Formula, Space group, Case, Functional, Remark, Result
CsVS3, P-1, "Ba substituting for Cs, 25% Ba", PBEsol, -, density of states within about 0.4 eV of the Fermi level 0.335 states/eV per atom; spin polarisation near the Fermi level -4.27 %; net spin moment of the cell 0.972 μB; largest spin moment on one atom 0.655 μB
AlAsB₅P₅, Pm, "neutral vacancy on the B sublattice (site 5 of 5), 24 atoms per supercell", PBEsol, -, density of states within about 0.4 eV of the Fermi level 0.191 states/eV per atom
hexagonal magnesium diboride, -, "Cr-for-Mg substitution, on 1 of 8 sublattice sites", HSE06, -, density of states within about 0.4 eV of the Fermi level 0.165 states/eV per atom; spin polarisation near the Fermi level -4.26 %; net spin moment of the cell 2.974 μB; largest spin moment on one atom 2.867 μB
AlAuLa, Imm2, "neutral vacancy on the La sublattice (12-fold site), 24 atoms per supercell", HSE06, -, density of states within about 0.4 eV of the Fermi level 0.492 states/eV per atom
CuPt₉Sn₂, P4/mmm, "Au-for-Pt substitution (site 4 of 4), on 1 of 18 sublattice sites", LDA, -, density of states within about 0.4 eV of the Fermi level 0.725 states/eV per atom
BiAsSe, Pnma, -, optB86b-vdW, -, density of states within about 0.4 eV of the Fermi level 0.106 states/eV per atom
Ni3Ga7, Im-3m, "neutral Ni vacancy, 40-atom cell", r²SCAN, -, density of states within about 0.4 eV of the Fermi level 0.234 states/eV per atom
Ba₂GaMg₄Sn₃, P4̄m2, -, SOGGA11, -, density of states within about 0.4 eV of the Fermi level 0.355 states/eV per atom
GeHf₂, I4/mcm, "Li-for-Ge substitution, on 1 of 8 sublattice sites", PBEsol, -, density of states within about 0.4 eV of the Fermi level 0.619 states/eV per atom
Cr₅MgTe₈, F4̄3m, -, PBEsol, -, density of states within about 0.4 eV of the Fermi level 0.278 states/eV per atom; spin polarisation near the Fermi level 89.15 %; largest spin moment on one atom 3.553 μB
CsCl-type ruthenium monoaluminide, -, -, HSE06, -, density of states within about 0.4 eV of the Fermi level 0.610 states/eV per atom
Pt₃S₂Se₃Te, P3m1, "neutral vacancy on the Se sublattice (site 3 of 3), 36 atoms per supercell", r2SCAN+D3(BJ), -, density of states within about 0.4 eV of the Fermi level 0.267 states/eV per atom
CeAgCd2, Fm-3m, "neutral Ce vacancy, 32-atom cell", TM, -, density of states within about 0.4 eV of the Fermi level 1.082 states/eV per atom; spin polarisation near the Fermi level 43.48 %; net spin moment of the cell 6.844 μB; largest spin moment on one atom 0.899 μB
GeNbSi₃Ti₃, Pm, "neutral vacancy on the Nb sublattice, 32 atoms per supercell", SG4, "doubtful: the cell, or its vacuum, may be too small for this result", density of states within about 0.4 eV of the Fermi level 0.555 states/eV per atom
LaPtSi₂, Cmcm, -, PBEsol, -, density of states within about 0.4 eV of the Fermi level 0.361 states/eV per atom
infinite-layer CuO₂Sr, P4/mmm, -, vdW-DF-cx, -, density of states within about 0.4 eV of the Fermi level 0.212 states/eV per atom